Computed values

Compound  Space group  Case  Method  Remark  Electron affinity χ [eV]  expt.
Cs2ThH2S4  P-1, triclinic  (1 1 0) slab, 6.5 Å thick layer  optPBE-vdW  -  2.54  -
orthorhombic YNiO3 perovskite  -  (1 0 0) slab, 8.2 Å thick layer  DFT (PBEsol)  doubtful  5.47  -
Ba2OsH6  Fm-3m, cubic  (1 1 1) slab, 18.4 Å thick layer  hybrid DFT (HSE06)  -  0.78  -
WTe2  P-6m2  sheet, 3 layers  hybrid DFT (HSE06)  -  3.52  -
InAlS3  C2/m  sheet, 1 layer  HSE06+D3  -  4.83  -
PbCdZn2Se4  I-4, tetragonal  (1 0 0) slab, 9.2 Å thick layer  hybrid DFT (HSE06)  -  3.23  -
BeHg3Te4  I-42m, tetragonal  (1 0 0) slab, 15.7 Å thick layer  LAK  doubtful: the cells may differ in a second way, such as a distortion that only some of them made, so their differences needn't come from the stated change  4.05  -
InAl3As3Sb  P3m1  (11-20) surface, 8.3 Å film  DFT (r2SCAN)  -  3.68  -
orthorhombic-I ZrO2  Pbca  (010) surface, 10.0 Å film  DFT (r2SCAN)  -  3.33  ZrO2 (phase not stated): electron affinity = 2.5 eV
In2S3  Imm2, orthorhombic  (1 1 0) slab, 11.2 Å thick layer  r2SCAN+rVV10  -  4.63  -
InGeS3  -  ultrathin sheet  WC  -  4.56  -
SrNiF6  R-3m, rhombohedral  (11-20) slab, 7.1 Å thick layer  r2SCAN-L  -  7.10  -
BaCaCdAs2  Cmc21, orthorhombic  (1 1 0) slab, 8.6 Å thick layer  DFT (PBEsol)  -  2.25  -
Sc2GeTe  R3m, rhombohedral  (11-20) slab, 5.9 Å thick layer  hybrid DFT (HSE06)  doubtful  3.68  -
In2BiTe  Cmcm, orthorhombic  (0 0 1) slab, 12.3 Å thick layer  r2SCAN+D4  -  4.08  -
In2AlSb3  Imm2, orthorhombic  (0 1 0) slab, 13.6 Å thick layer  DFT (PBEsol)  -  3.94  -
BaSO4  Pnma  (001) surface, 10.7 Å film  r2SCAN+D3(BJ)-ATM  -  0.79  -
CdInSbSe  -  (11-20) thin film, around 9 Å in thickness, indices relative to the ordered structure's axes  PBEsol+D3  -  4.01  -
GaAl4AsSb4  Imm2  (100) surface, 8.6 Å film  vdW-DF3-opt1  -  4.21  -
AcFBrI  R3m  sheet, 1 layer  TASK  doubtful  1.75  -
GeSb2Te4  Pbam, orthorhombic  ultrathin sheet, number of layers: 2  rev-vdW-DF2  -  4.23  -
Ti2N2S  Cmc21, orthorhombic  (0 1 0) slab, 11.8 Å thick layer  optB88-vdW  -  4.59  -
Hf2ZrS3Se3  P31m, trigonal  ultrathin sheet, number of layers: 3  rVV10  doubtful  5.25  -
Ga3Al2PSb4  R3m, rhombohedral  (11-20) slab, 4.2 Å thick layer  DFT (PBEsol)  -  3.84  -